First-principles data

formula; symmetry; theory; volume per atom [Å³/atom]
rhombohedral SnSi6C2Ge5; #160; MACE-MPA-0 (machine-learned potential); 19.4
alpha-HfBaP2O8; -; PET-OMat-S (machine-learned potential); 15.4